{"compound": "rock-salt barium oxide", "space_group": "Fm-3m, no. 225", "system": "Y(Ba) defect, at the chemical potential limit most favorable to the defect", "method": "r2SCAN with HSE06 band edges", "remark": "further charges may be stable", "E_form at the VBM (q = +1) [eV]": -2.74, "E_form at the VBM (q = 0) [eV]": 0.58}
{"compound": "ferroelectric orthorhombic hafnium oxide", "system": "Co(Hf) defect, at the chemical potential limit most favorable to the defect", "method": "r2SCAN with HSE06 band edges", "E_form at the VBM (q = +3) [eV]": 0.52, "E_form at the VBM (q = +2) [eV]": 0.64, "E_form at the VBM (q = +1) [eV]": 1.43, "E_form at the VBM (q = 0) [eV]": 2.56, "E_form at the VBM (q = -1) [eV]": 4.07, "E_form at the VBM (q = -2) [eV]": 6.46}
{"compound": "1T-hafnium disulfide", "space_group": "P-3m1, no. 164", "system": "N(S) defect, at the chemical potential limit most favorable to the defect", "method": "r2SCAN+rVV10 with HSE06 band edges", "E_form at the VBM (q = 0) [eV]": 2.05, "E_form at the VBM (q = -1) [eV]": 2.08}
{"compound": "tetragonal Ba2InO3F", "space_group": "P4/nmm, no. 129", "system": "O(F) defect, at the chemical potential limit most favorable to the defect", "method": "r2SCAN with HSE06 band edges", "E_form at the VBM (q = 0) [eV]": 0.50}
{"compound": "monoclinic Sb2F7", "space_group": "P2_1/m, no. 11", "system": "S(F) defect, Wyckoff site 2e at 0.34, 0.25, 0.62, growth conditions giving the lowest defect formation energy", "method": "r2SCAN+rVV10 with HSE06 band edges", "remark": "further charges may be stable", "E_form at the VBM (q = +2) [eV]": -0.84, "E_form at the VBM (q = +1) [eV]": 0.63}
{"compound": "tetragonal Cd2OSe", "space_group": "I-42d, no. 122", "system": "F(O) defect, at the chemical potential limit most favorable to the defect", "method": "r2SCAN with HSE06 band edges", "remark": "Its formation energy is below zero at every Fermi level, so either the crystal takes up this defect in bulk, or a competing phase that would limit it isn't listed", "E_form at the VBM (q = 0) [eV]": -0.28}
{"compound": "tetragonal HfGeO4 (hafnium germanate)", "space_group": "I4_1/a, no. 88", "system": "Ge(Hf) defect, at the chemical potential limit most favorable to the defect", "method": "r2SCAN with HSE06 band edges", "remark": "further charges may be stable", "E_form at the VBM (q = -2) [eV]": 10.05}
{"compound": "orthorhombic Mg2SiO4 (magnesium orthosilicate)", "space_group": "Cmc2_1, no. 36", "system": "F(O) defect, 4a position (0, 0.45, 0.98), optimal growth conditions for forming this defect", "method": "r2SCAN with HSE06 band edges", "E_form at the VBM (q = +1) [eV]": -2.97, "E_form at the VBM (q = -1) [eV]": 8.70}
{"compound": "monoclinic Ca4SiN4", "space_group": "P2_1/c, no. 14", "system": "N(i) defect, at the chemical potential limit most favorable to the defect", "method": "r2SCAN with HSE06 band edges", "remark": "further charges may be stable", "E_form at the VBM (q = +3) [eV]": 0.17, "E_form at the VBM (q = +2) [eV]": 0.19}
{"compound": "trigonal Mg4Sb2O9", "space_group": "P-3c1, no. 165", "system": "W(Sb) defect, at the chemical potential limit most favorable to the defect", "method": "r2SCAN with HSE06 band edges", "remark": "further charges may be stable", "E_form at the VBM (q = +1) [eV]": -2.95}
{"compound": "Tb3Cu3Sb4", "space_group": "I-43d", "system": "Gd on Tb's site, in the growth that favours it most", "method": "r2SCAN with HSE06 band edges", "E_form at the VBM (q = 0) [eV]": -0.01}
{"compound": "orthorhombic BaTiO3 (barium titanate)", "space_group": "C222_1, no. 20", "system": "Ba(i) defect, at the chemical potential limit most favorable to the defect", "method": "r2SCAN with HSE06 band edges", "E_form at the VBM (q = +2) [eV]": 0.26, "E_form at the VBM (q = +1) [eV]": 3.40}
{"compound": "double perovskite barium indium niobate", "system": "N(O) defect, at the chemical potential limit most favorable to the defect", "method": "r2SCAN with HSE06 band edges", "remark": "further charges may be stable", "E_form at the VBM (q = +3) [eV]": -1.42, "E_form at the VBM (q = +2) [eV]": -0.50, "E_form at the VBM (q = +1) [eV]": 1.20}
{"compound": "monoclinic BaIn2O4", "space_group": "P2_1/m, no. 11", "system": "Cl(O) defect, Wyckoff site 2e at 0.04, 0.25, 0.69, growth conditions giving the lowest defect formation energy", "method": "r2SCAN with HSE06 band edges", "remark": "further charges may be stable", "E_form at the VBM (q = +1) [eV]": -1.02, "E_form at the VBM (q = 0) [eV]": 2.66}
{"compound": "monoclinic LaNb7O12", "space_group": "P2_1/c, no. 14", "system": "Cl(O) defect, 2a position (0, 0, 0), optimal growth conditions for forming this defect", "method": "r2SCAN with HSE06 band edges", "remark": "further charges may be stable", "E_form at the VBM (q = +1) [eV]": 0.58}
{"compound": "trigonal Rb2TbYO4", "space_group": "P-3m1, no. 164", "system": "substitutional vanadium impurity at the Y site, at the chemical potential limit most favorable to the defect", "method": "r2SCAN with HSE06 band edges", "E_form at the VBM (q = +2) [eV]": -2.60, "E_form at the VBM (q = +1) [eV]": -0.36, "E_form at the VBM (q = 0) [eV]": 2.46, "E_form at the VBM (q = -1) [eV]": 6.37}